Relaxed structures from a DFT study of interstitial C near the interface of nitrided SiO2 on the polar faces of 4H-SiC

They can include metastable forms and reference structures, such as a clean host or a free molecule. Learned potentials proposed many of the starting structures, and made any amorphous part.

A periodic cell (C84H3N13O62Si122, charge +2), relaxed in r2SCAN:
284
Lattice="11.0972 0 0 -0.4268 11.089 0 -0.4669 -0.38 26.8402" pbc="T T T"
C 7.99 0.7 0.535
C 2.029 2.055 0.702
C 6.351 6.504 0.729
C 3.29 7.282 0.669
C 0.209 7.944 0.665
C 10.133 2.936 0.783
C 1.221 5.05 0.845
N 5.413 9.564 0.847
N 5.012 1.376 0.905
N 8.378 8.783 0.876
N 2.454 10.246 0.931
N 10.546 10.968 0.888
N 7.101 3.601 0.964
N 4.202 4.275 0.956
N 9.251 5.816 0.991
Si 5.039 7.844 1.229
Si 7.11 10.009 1.228
Si 1.579 0.324 1.332
Si 9.73 1.135 1.287
Si 6.688 1.897 1.331
Si 3.761 2.582 1.333
Si 1.998 8.547 1.296
Si 10.048 9.286 1.267
Si 4.148 10.76 1.321
Si 0.766 3.325 1.404
Si 8.782 4.127 1.409
Si 5.85 4.77 1.412
Si 2.954 5.503 1.388
Si -0.159 6.24 1.428
Si 8.054 7.07 1.377
C 1.582 0.377 3.236
C 9.688 1.13 3.204
C 6.714 1.853 3.233
C 3.72 2.583 3.243
C 5.012 7.76 3.16
C 2.001 8.489 3.219
C 10.126 9.235 3.196
C 7.134 10.025 3.173
C 4.152 10.738 3.217
C 0.748 3.329 3.282
C 8.835 4.082 3.288
C 5.863 4.82 3.288
C 2.895 5.546 3.266
C -0.124 6.277 3.288
C 7.989 7.05 3.263
Si 1.59 6.749 3.828
Si 6.714 8.293 3.83
Si 3.75 9.008 3.779
Si 0.715 9.745 3.828
Si 8.84 10.486 3.828
Si 6.284 0.139 3.857
Si 3.293 0.864 3.863
Si 0.3 1.602 3.867
Si 8.411 2.349 3.873
Si 5.432 3.083 3.88
Si 2.459 3.813 3.886
Si 10.548 4.553 3.902
Si 7.563 5.323 3.902
Si 4.593 6.055 3.872
Si 9.695 7.533 3.878
C 1.585 6.731 5.733
C 3.775 9.009 5.697
C 8.842 10.478 5.75
C 6.276 0.136 5.775
C 3.294 0.866 5.773
C 0.302 1.602 5.773
C 8.415 2.348 5.777
C 5.435 3.088 5.78
C 2.452 3.816 5.781
C 10.551 4.569 5.796
C 7.562 5.321 5.794
C 4.587 6.056 5.777
C 9.696 7.534 5.779
C 6.714 8.278 5.753
C 0.739 9.726 5.763
Si 2.062 8.468 6.071
Si 1.59 0.377 6.38
Si 9.689 1.11 6.387
Si 6.711 1.859 6.404
Si 3.735 2.591 6.395
Si 0.736 3.335 6.395
Si 8.834 4.08 6.395
Si 5.862 4.814 6.406
Si 2.893 5.529 6.379
Si -0.134 6.303 6.391
Si 7.988 7.043 6.401
Si 5.03 7.769 6.379
Si 10.11 9.249 6.393
Si 7.128 9.998 6.392
Si 4.142 10.735 6.389
C 2.369 8.183 7.919
C 1.546 0.428 8.277
C 9.676 1.118 8.275
C 6.704 1.864 8.302
C 3.732 2.587 8.285
C 0.723 3.368 8.286
C 8.826 4.09 8.275
C 5.855 4.815 8.306
C 2.889 5.501 8.279
C -0.129 6.334 8.292
C 7.998 7.047 8.307
C 5.06 7.77 8.293
C 10.049 9.296 8.305
C 7.094 10.008 8.297
C 4.113 10.72 8.314
C 1.625 8.863 8.684
Si 7.976 0.638 8.943
Si 5.01 1.376 8.948
Si 2.017 2.139 8.898
Si 10.085 2.848 8.876
Si 7.134 3.589 8.942
Si 1.158 5.107 8.912
Si 9.258 5.79 8.942
Si -0.15 -0.074 8.958
Si 4.168 4.283 8.957
Si 6.319 6.524 8.952
Si 3.495 7.087 8.991
Si 8.35 8.789 8.951
Si 5.409 9.501 8.968
Si 0.008 8.004 9.094
Si 2.434 10.514 9.097
C 10.08 2.844 10.726
C 7.981 0.64 10.841
C 4.989 1.374 10.844
C 2.035 2.084 10.761
C 7.134 3.602 10.837
C 1.157 5.12 10.769
C 9.265 5.804 10.845
C 6.274 6.548 10.845
C 3.278 7.274 10.845
C 8.398 8.79 10.845
C -0.117 -0.087 10.861
C 4.145 4.331 10.862
C 0.231 8.016 10.936
C 5.402 9.493 10.862
C 2.422 10.276 10.94
Si 0.719 3.346 11.181
Si 9.696 1.158 11.464
Si 6.698 1.883 11.465
Si 3.7 2.607 11.489
Si 8.857 4.066 11.463
Si 5.865 4.824 11.501
Si 2.837 5.534 11.516
Si -0.14 6.256 11.549
Si 7.985 7.054 11.463
Si 4.994 7.76 11.519
Si 1.974 8.505 11.508
Si 10.082 9.31 11.535
Si 7.11 10.013 11.484
Si 4.159 10.748 11.518
Si 1.562 0.432 11.566
C 0.724 3.338 12.903
C 6.677 1.893 13.328
C 7.992 7.067 13.319
C 9.717 1.182 13.357
C 3.682 2.619 13.389
C 8.894 4.059 13.377
C 5.899 4.839 13.406
C 2.821 5.512 13.439
C 4.962 7.729 13.425
C 1.964 8.491 13.377
C 10.1 9.328 13.421
C 7.102 10.019 13.365
C 4.137 10.724 13.388
C 1.582 0.431 13.528
C -0.137 6.255 13.477
Si 0.346 1.852 13.938
Si 2.206 3.743 13.917
Si -0.384 4.388 13.944
Si 6.255 0.174 13.988
Si 3.33 0.901 14.045
Si 8.396 2.369 13.956
Si 5.418 3.137 14.019
Si 7.656 5.339 13.952
Si 9.665 7.593 13.995
Si 6.693 8.272 13.998
Si 3.68 8.99 13.954
Si 8.792 10.569 13.985
Si 4.548 5.968 14.079
Si 1.563 6.738 14.113
Si 0.712 9.751 14.105
C 0.731 3.308 15.227
H 6.692 8.26 15.477
O 8.384 2.206 15.591
O 7.948 5.465 15.559
O 3.48 8.947 15.568
O 8.545 10.756 15.611
N 6.299 0.426 15.72
O 3.634 0.982 15.661
O 4.544 5.689 15.71
N 9.492 7.791 15.695
N 5.371 3.117 15.77
N 0.737 9.429 15.836
N 1.636 6.801 15.877
Si 7.919 0.773 16.238
Si 5.054 1.481 16.331
H 0.719 3.281 16.315
Si 2.135 8.44 16.33
Si 8.982 6.33 16.463
O 10.359 5.455 16.698
Si -0.627 8.787 16.729
Si 5.007 4.51 16.763
Si 0.612 6.258 17.199
O 6.126 5.186 17.724
O 0.034 7.69 17.735
O 7.911 0.887 17.809
O 3.906 3.942 17.846
O 8.223 6.783 17.78
O 2.605 8.419 17.846
O 9.759 9.707 17.844
O 4.908 1.536 17.939
O 1.166 5.654 18.612
Si 6.871 6.358 18.554
O 5.951 7.682 18.706
O 0.283 0.661 18.846
Si 3.993 2.608 18.785
O 2.517 1.998 18.993
Si 10.012 10.482 19.241
Si 7.618 0.391 19.316
O 6.026 10.346 19.346
Si 2.472 8.858 19.387
O 2.073 10.424 19.374
Si 1.725 0.744 19.591
O 9.003 -0.24 19.813
Si 5.536 8.841 19.765
O 7.436 5.805 19.952
Si 0.689 6.37 20.037
O 3.947 8.782 20.025
O 10.149 6.212 20.117
O 1.432 7.833 20.104
O 7.411 1.74 20.171
O 4.64 2.84 20.234
O -0.373 9.802 20.566
Si 8.812 5.523 20.763
O 8.934 3.897 20.889
O 1.424 0.854 21.192
O 6.238 8.442 21.158
Si 7.928 2.715 21.371
O 1.207 5.634 21.388
Si 5.137 2.623 21.755
Si 0.214 10.659 21.839
O 6.557 3.383 21.942
O 5.428 1.072 22.151
O 8.585 6.161 22.221
O 7.584 10.437 22.17
O 8.672 1.839 22.519
Si 6.605 9.208 22.515
O 10.531 0.023 22.787
O 3.985 3.122 22.758
O 1.268 9.883 22.8
Si 8.979 0.324 23.005
Si 1.307 5.776 22.989
O 5.3 9.804 23.256
O 2.373 6.912 23.428
Si 5.272 0.235 23.526
Si 7.73 6.622 23.487
O 7.34 8.176 23.475
O 1.828 4.372 23.568
O 6.393 5.718 23.646
O -0.086 6.14 23.718
O 3.714 0.223 23.878
Si 3.187 3.661 24.039
Si 2.038 10.345 24.154
O 8.632 0.01 24.578
O 4.597 7.314 24.742
O 6.135 0.867 24.772
O 4.202 4.678 24.789
Si 5.305 5.853 24.818
O 8.633 6.523 24.809
Si 2.997 7.517 24.779
O 2.574 9.049 24.94
O 1.505 0.116 25.129
O 2.655 2.53 25.074
Si 10.129 6.049 25.066
O -0.055 2.149 25.195
O 8.262 2.375 25.346
Si 7.598 0.869 25.49
O 9.996 4.468 25.452
Si 1.425 1.644 25.656
Si 9.735 2.91 25.794
O 2.503 6.69 26.104
O -0.288 7.142 26.104
O 6.159 5.828 26.192
H 0.794 4.669 26.594

A periodic cell (C84H3N13O62Si122, charge +1, net moment 1 μB), relaxed in r2SCAN:
284
Lattice="11.0972 0 0 -0.4268 11.089 0 -0.4669 -0.38 26.8402" pbc="T T T"
C 7.999 0.714 0.533
C 2.042 2.07 0.697
C 6.359 6.522 0.731
C 3.303 7.296 0.671
C 0.225 7.959 0.665
C 10.145 2.95 0.779
C 1.233 5.066 0.844
N 5.422 9.577 0.843
N 5.023 1.392 0.904
N 8.39 8.796 0.866
N 2.467 10.262 0.921
N 10.559 10.983 0.879
N 7.113 3.618 0.957
N 4.212 4.293 0.955
N 9.268 5.833 0.987
Si 5.048 7.86 1.245
Si 7.119 10.018 1.228
Si 1.593 0.337 1.335
Si 9.745 1.148 1.286
Si 6.697 1.914 1.333
Si 3.774 2.599 1.339
Si 2.012 8.562 1.302
Si 10.062 9.3 1.267
Si 4.157 10.772 1.331
Si 0.781 3.341 1.404
Si 8.794 4.145 1.41
Si 5.86 4.786 1.416
Si 2.963 5.523 1.402
Si -0.14 6.258 1.44
Si 8.066 7.085 1.377
C 1.595 0.391 3.228
C 9.701 1.147 3.195
C 6.728 1.869 3.228
C 3.731 2.601 3.243
C 5.019 7.777 3.166
C 2.015 8.507 3.202
C 10.142 9.249 3.185
C 7.146 10.038 3.162
C 4.163 10.749 3.22
C 0.764 3.342 3.275
C 8.848 4.098 3.282
C 5.874 4.836 3.288
C 2.903 5.569 3.272
C -0.101 6.294 3.294
C 7.999 7.064 3.256
Si 6.721 8.306 3.831
Si 3.745 9.019 3.812
Si 0.741 9.751 3.835
Si 8.853 10.501 3.813
Si 6.297 0.152 3.851
Si 3.305 0.879 3.866
Si 0.317 1.615 3.865
Si 8.425 2.364 3.871
Si 5.443 3.099 3.881
Si 2.471 3.837 3.893
Si 10.565 4.567 3.896
Si 7.575 5.338 3.902
Si 4.602 6.071 3.881
Si 1.613 6.792 3.869
Si 9.708 7.546 3.871
C 6.724 8.29 5.749
C 3.765 9.021 5.709
C 0.749 9.747 5.735
C 8.849 10.498 5.723
C 6.3 0.151 5.759
C 3.307 0.88 5.77
C 0.317 1.618 5.767
C 8.431 2.362 5.773
C 5.447 3.101 5.777
C 2.463 3.842 5.785
C 10.566 4.572 5.781
C 7.576 5.333 5.792
C 4.597 6.071 5.778
C 1.612 6.799 5.761
C 9.707 7.544 5.763
Si 2.072 8.534 6.314
Si 10.125 9.277 6.346
Si 1.597 0.378 6.374
Si 9.707 1.12 6.377
Si 6.726 1.87 6.396
Si 3.742 2.607 6.394
Si 0.752 3.345 6.397
Si 8.851 4.093 6.392
Si 5.868 4.831 6.403
Si 2.891 5.57 6.394
Si -0.108 6.304 6.356
Si 8.002 7.057 6.396
Si 5.025 7.793 6.382
Si 7.147 10.009 6.378
Si 4.169 10.741 6.375
C -0.109 6.325 8.247
C 2.111 8.545 8.176
C 10.125 9.276 8.248
C 1.593 0.371 8.271
C 9.705 1.108 8.271
C 6.724 1.873 8.295
C 3.741 2.609 8.283
C 0.746 3.353 8.293
C 8.849 4.101 8.277
C 5.86 4.827 8.302
C 2.886 5.569 8.29
C 8.005 7.05 8.308
C 5.028 7.785 8.285
C 7.148 10.003 8.284
C 4.171 10.742 8.282
Si 0.393 8.08 8.649
Si -0.108 -0.113 8.924
Si 7.998 0.636 8.923
Si 5.014 1.377 8.919
Si 2.04 2.087 8.882
Si 10.105 2.841 8.864
Si 7.144 3.6 8.924
Si 4.154 4.331 8.938
Si 1.168 5.117 8.899
Si 9.295 5.817 8.924
Si 6.294 6.548 8.929
Si 3.326 7.286 8.906
Si 8.425 8.778 8.919
Si 5.44 9.504 8.923
Si 2.464 10.251 8.898
C 0.691 8.127 10.42
C 10.085 2.827 10.724
C 7.982 0.636 10.833
C 4.994 1.373 10.823
C 2.034 2.056 10.753
C 7.127 3.591 10.828
C 1.148 5.117 10.787
C 9.25 5.773 10.849
C 6.29 6.531 10.834
C 3.353 7.247 10.838
C 8.34 8.785 10.831
C 5.402 9.489 10.835
C 2.454 10.25 10.834
C -0.126 -0.133 10.858
C 4.14 4.323 10.854
Si 0.729 3.318 11.179
C -0.199 7.859 11.348
Si 6.692 1.873 11.446
Si 1.583 0.374 11.504
Si 9.695 1.144 11.456
Si 3.699 2.594 11.462
Si 8.841 4.027 11.454
Si 5.859 4.815 11.482
Si 2.85 5.536 11.501
Si 7.977 7.037 11.453
Si 5.031 7.745 11.491
Si 2.189 8.522 11.476
Si 7.075 10.019 11.465
Si 4.157 10.745 11.457
Si 9.902 9.381 11.634
Si -0.204 6.053 11.711
C 0.711 3.318 12.91
C 6.663 1.878 13.317
C 7.991 7.054 13.319
C 1.938 8.461 13.34
C 4.119 10.706 13.35
C 9.704 1.164 13.363
C 3.676 2.599 13.37
C 8.884 4.032 13.379
C 5.896 4.827 13.4
C 2.82 5.49 13.442
C 4.963 7.718 13.413
C 7.086 10.013 13.362
C 1.582 0.395 13.487
C 10.051 9.341 13.503
C -0.163 6.166 13.603
Si 0.35 1.806 13.918
Si 8.376 2.351 13.948
Si 2.205 3.712 13.91
Si 7.652 5.32 13.949
Si 3.675 8.975 13.928
Si 6.228 0.162 13.969
Si 3.318 0.879 14.01
Si 5.405 3.124 14.003
Si -0.396 4.313 14.014
Si 9.646 7.572 14.03
Si 6.684 8.264 13.991
Si 8.754 10.576 14.028
Si 4.548 5.958 14.068
Si 1.563 6.699 14.123
Si 0.7 9.739 14.088
C 0.739 3.224 15.24
H 6.694 8.251 15.471
O 3.468 8.934 15.542
O 3.601 0.965 15.635
O 8.346 2.208 15.588
O 7.954 5.448 15.56
O 8.491 10.762 15.646
N 6.257 0.421 15.708
O 4.552 5.693 15.707
N 9.477 7.774 15.727
N 5.341 3.109 15.76
N 0.735 9.408 15.824
N 1.647 6.789 15.889
Si 7.864 0.786 16.242
Si 5.011 1.473 16.311
H 0.74 3.172 16.328
Si 2.135 8.433 16.323
Si 8.98 6.305 16.479
O 10.363 5.436 16.721
Si -0.623 8.773 16.731
Si 4.996 4.505 16.752
Si 0.618 6.247 17.205
O 6.113 5.172 17.729
O 0.044 7.681 17.741
O 7.851 0.915 17.813
O 3.893 3.945 17.841
O 8.219 6.75 17.797
O 2.608 8.445 17.84
O 9.774 9.703 17.844
O 4.865 1.525 17.922
O 1.172 5.651 18.623
Si 6.86 6.34 18.562
O 5.949 7.673 18.714
O 0.278 0.667 18.847
Si 3.98 2.61 18.778
O 2.5 2.014 19.006
Si 10.009 10.486 19.238
Si 7.6 0.395 19.317
Si 2.467 8.867 19.385
O 6.015 10.342 19.351
O 2.071 10.435 19.387
Si 1.716 0.753 19.598
O 8.993 -0.237 19.786
Si 5.531 8.835 19.77
O 7.423 5.795 19.965
Si 0.684 6.375 20.039
O 3.941 8.777 20.025
O 10.143 6.21 20.113
O 1.424 7.841 20.097
O 7.404 1.739 20.182
O 4.646 2.835 20.22
O -0.383 9.813 20.57
Si 8.808 5.524 20.768
O 8.932 3.898 20.893
O 1.41 0.866 21.197
O 6.231 8.442 21.164
Si 7.923 2.718 21.377
O 1.202 5.647 21.391
Si 5.132 2.628 21.747
Si 0.208 10.667 21.846
O 6.551 3.392 21.938
O 5.43 1.081 22.149
O 8.591 6.17 22.221
O 7.591 10.437 22.157
O 8.666 1.84 22.521
Si 6.608 9.214 22.517
O 3.972 3.13 22.738
O 10.525 0.028 22.793
O 1.268 9.893 22.797
Si 8.972 0.325 23.01
Si 1.303 5.789 22.994
O 5.31 9.818 23.257
O 2.365 6.928 23.426
Si 5.278 0.248 23.53
Si 7.739 6.628 23.494
O 7.349 8.183 23.472
O 1.83 4.384 23.564
O 6.406 5.72 23.645
O -0.091 6.148 23.716
O 3.717 0.232 23.864
Si 3.189 3.669 24.032
Si 2.042 10.355 24.153
O 8.617 0.006 24.574
O 4.604 7.323 24.695
O 6.139 0.886 24.769
O 4.213 4.683 24.768
Si 5.31 5.864 24.812
O 8.641 6.536 24.812
Si 3.006 7.527 24.774
O 2.585 9.06 24.929
O 1.508 0.13 25.119
O 2.662 2.535 25.059
Si 10.136 6.059 25.077
O -0.044 2.161 25.189
O 8.278 2.376 25.336
O 10.001 4.475 25.441
Si 7.601 0.878 25.501
Si 1.433 1.656 25.66
Si 9.746 2.918 25.797
O 2.534 6.698 26.099
O -0.272 7.153 26.099
O 6.153 5.854 26.187
H 0.811 4.689 26.594

A periodic cell (C84H3N13O62Si122, net moment 2 μB), relaxed in r2SCAN:
284
Lattice="11.0972 0 0 -0.4268 11.089 0 -0.4669 -0.38 26.8402" pbc="T T T"
C 7.996 0.693 0.538
C 2.036 2.047 0.705
C 6.355 6.499 0.729
C 3.296 7.275 0.669
C 0.216 7.938 0.669
C 10.139 2.929 0.787
C 1.226 5.043 0.841
N 5.42 9.556 0.843
N 5.02 1.371 0.898
N 4.211 4.266 0.947
N 8.385 8.776 0.877
N 2.46 10.241 0.922
N 10.553 10.961 0.889
N 7.108 3.594 0.961
N 9.255 5.808 0.981
Si 5.046 7.836 1.242
Si 7.115 9.998 1.242
Si 1.586 0.313 1.35
Si 9.739 1.125 1.301
Si 6.692 1.892 1.342
Si 3.772 2.575 1.345
Si 2.004 8.54 1.308
Si 10.056 9.279 1.286
Si 4.153 10.753 1.331
Si 0.773 3.32 1.415
Si 8.787 4.123 1.421
Si 5.856 4.762 1.42
Si 2.961 5.495 1.393
Si -0.155 6.234 1.435
Si 8.06 7.062 1.387
C 1.587 0.366 3.241
C 9.693 1.124 3.208
C 6.72 1.845 3.235
C 3.726 2.574 3.243
C 5.022 7.75 3.153
C 2.009 8.48 3.206
C 10.136 9.229 3.202
C 7.14 10.019 3.175
C 4.158 10.732 3.21
C 0.754 3.322 3.283
C 8.842 4.076 3.29
C 5.869 4.813 3.288
C 2.904 5.536 3.255
C -0.119 6.27 3.28
C 7.997 7.043 3.263
Si 1.598 6.74 3.838
Si 6.72 8.285 3.84
Si 3.757 8.998 3.791
Si 8.847 10.478 3.842
Si 6.284 0.13 3.868
Si 3.298 0.853 3.877
Si 0.308 1.594 3.881
Si 8.416 2.343 3.884
Si 5.436 3.076 3.89
Si 2.466 3.808 3.895
Si 10.556 4.552 3.913
Si 7.569 5.317 3.912
Si 4.596 6.049 3.88
Si 9.705 7.527 3.891
Si 0.732 9.728 3.86
C 1.596 6.715 5.699
C 3.789 8.996 5.664
C 6.275 0.129 5.777
C 3.297 0.854 5.777
C 0.306 1.597 5.777
C 8.417 2.345 5.78
C 5.438 3.082 5.782
C 2.459 3.804 5.78
C 10.556 4.569 5.799
C 7.568 5.317 5.795
C 4.593 6.049 5.776
C 9.706 7.53 5.782
C 6.725 8.271 5.751
C 0.754 9.71 5.778
C 8.846 10.474 5.754
Si 2.093 8.437 6.181
Si 1.592 0.363 6.406
Si 9.693 1.106 6.395
Si 6.71 1.85 6.411
Si 3.736 2.578 6.406
Si 0.741 3.333 6.404
Si 8.842 4.079 6.402
Si 5.864 4.811 6.414
Si 2.89 5.526 6.39
Si -0.106 6.311 6.402
Si 8 7.042 6.412
Si 5.032 7.77 6.389
Si 10.125 9.246 6.419
Si 7.13 9.992 6.401
Si 4.134 10.704 6.401
C 2.395 8.165 7.913
C 1.54 0.462 8.288
C 9.672 1.122 8.279
C 6.699 1.858 8.305
C 3.738 2.573 8.29
C 0.724 3.383 8.29
C 8.831 4.094 8.278
C 5.864 4.806 8.307
C 2.913 5.464 8.281
C -0.113 6.353 8.298
C 8.014 7.041 8.311
C 5.098 7.746 8.293
C 10.017 9.3 8.315
C 7.079 10.007 8.3
C 4.092 10.703 8.321
C 1.62 8.869 8.802
Si 7.972 0.633 8.939
Si 4.997 1.349 8.944
Si 2.012 2.143 8.895
Si 10.091 2.852 8.873
Si 7.137 3.586 8.938
Si 4.17 4.274 8.948
Si 1.174 5.127 8.903
Si 9.284 5.803 8.937
Si 6.329 6.523 8.943
Si 3.457 7.124 8.914
Si 8.347 8.793 8.947
Si -0.145 -0.079 8.951
Si 5.389 9.486 8.957
Si 0.066 8.056 9.098
Si 2.38 10.452 9.102
C 10.078 2.849 10.726
C 7.976 0.643 10.842
C 4.988 1.38 10.846
C 2.028 2.104 10.764
C 7.132 3.603 10.837
C 1.151 5.133 10.769
C 9.259 5.805 10.846
C 6.271 6.55 10.843
C 3.272 7.282 10.82
C 8.379 8.796 10.849
C -0.121 -0.084 10.867
C 4.144 4.334 10.861
C 5.388 9.5 10.863
C 0.184 8.016 10.975
C 2.419 10.324 10.979
Si 0.718 3.362 11.175
Si 1.954 8.525 11.45
Si 9.695 1.159 11.455
Si 6.692 1.885 11.457
Si 3.695 2.614 11.478
Si 8.854 4.072 11.452
Si 5.86 4.829 11.487
Si 2.837 5.556 11.49
Si -0.152 6.274 11.547
Si 7.978 7.058 11.452
Si 4.973 7.762 11.492
Si 10.069 9.308 11.536
Si 7.094 10.014 11.475
Si 4.14 10.759 11.519
Si 1.564 0.446 11.565
C 0.715 3.346 12.902
C 6.672 1.897 13.329
C 7.988 7.073 13.318
C 9.709 1.19 13.358
C 3.676 2.624 13.39
C 8.888 4.065 13.375
C 5.894 4.845 13.404
C 2.816 5.52 13.432
C 4.954 7.734 13.415
C 1.956 8.499 13.365
C 10.087 9.34 13.434
C 7.095 10.026 13.366
C 4.135 10.731 13.4
C 1.569 0.444 13.542
C -0.146 6.256 13.487
Si 0.339 1.861 13.937
Si 8.391 2.378 13.947
Si 2.2 3.754 13.907
Si -0.39 4.396 13.939
Si 7.65 5.346 13.942
Si 3.669 8.994 13.938
Si 6.247 0.176 13.983
Si 3.321 0.905 14.042
Si 5.411 3.143 14.006
Si 9.662 7.6 13.986
Si 6.682 8.277 13.984
Si 8.786 10.577 13.982
Si 4.54 5.977 14.063
Si 1.558 6.75 14.092
Si 0.707 9.758 14.091
C 0.722 3.32 15.225
H 6.685 8.26 15.465
O 8.376 2.219 15.59
O 7.941 5.469 15.558
O 3.482 8.943 15.563
O 8.538 10.765 15.615
N 6.295 0.433 15.725
O 3.626 0.992 15.667
O 4.541 5.698 15.706
N 9.492 7.792 15.697
N 5.365 3.123 15.768
N 0.736 9.434 15.839
N 1.629 6.804 15.874
Si 7.914 0.785 16.226
Si 5.05 1.487 16.32
H 0.713 3.295 16.314
Si 2.133 8.443 16.311
Si 8.978 6.333 16.453
Si 4.999 4.515 16.745
O 10.349 5.457 16.718
Si -0.624 8.786 16.72
Si 0.608 6.265 17.187
O 6.115 5.185 17.724
O 0.031 7.694 17.742
O 7.916 0.898 17.804
O 3.904 3.952 17.846
O 8.22 6.782 17.778
O 2.599 8.429 17.837
O 9.757 9.703 17.845
O 4.908 1.542 17.937
Si 6.868 6.355 18.541
O 1.164 5.66 18.609
O 5.95 7.682 18.706
O 0.284 0.664 18.841
Si 3.995 2.614 18.773
O 2.518 2.005 18.995
Si 10.012 10.484 19.232
Si 7.622 0.397 19.302
O 6.032 10.348 19.343
Si 2.47 8.862 19.373
O 2.075 10.43 19.383
Si 1.725 0.75 19.585
O 9.007 -0.227 19.811
Si 5.536 8.844 19.758
O 7.43 5.803 19.945
Si 0.685 6.378 20.025
O 3.947 8.788 20.015
O 10.144 6.216 20.113
O 1.434 7.839 20.103
O 7.406 1.742 20.167
O 4.637 2.839 20.23
O -0.375 9.81 20.563
Si 8.807 5.526 20.754
O 8.93 3.899 20.886
O 1.417 0.866 21.186
O 6.233 8.445 21.154
Si 7.925 2.714 21.366
O 1.197 5.642 21.381
Si 5.134 2.62 21.749
Si 0.212 10.667 21.834
O 6.554 3.384 21.937
O 5.436 1.071 22.147
O 8.579 6.164 22.212
O 7.59 10.43 22.166
O 8.667 1.836 22.511
Si 6.605 9.206 22.513
O 10.528 0.028 22.783
O 3.981 3.111 22.753
O 1.271 9.894 22.79
Si 8.975 0.323 23.008
Si 1.299 5.777 22.984
O 5.303 9.806 23.252
O 2.36 6.915 23.423
Si 5.279 0.238 23.528
O 1.83 4.369 23.546
Si 7.73 6.615 23.487
O 7.338 8.17 23.469
O 6.396 5.709 23.641
O -0.094 6.128 23.715
O 3.719 0.228 23.866
Si 3.183 3.657 24.035
Si 2.042 10.35 24.149
O 8.627 0.002 24.574
O 4.598 7.31 24.698
O 6.144 0.867 24.769
O 4.202 4.676 24.771
Si 5.304 5.851 24.814
O 8.636 6.518 24.801
Si 2.999 7.515 24.772
O 2.585 9.051 24.918
O 1.507 0.119 25.116
O 2.647 2.528 25.064
Si 10.13 6.041 25.076
O -0.052 2.144 25.196
O 8.272 2.362 25.341
O 9.994 4.457 25.439
Si 7.603 0.86 25.508
Si 1.425 1.64 25.671
Si 9.739 2.902 25.808
O 2.519 6.69 26.094
O -0.287 7.14 26.098
O 6.153 5.835 26.184
H 0.799 4.658 26.59
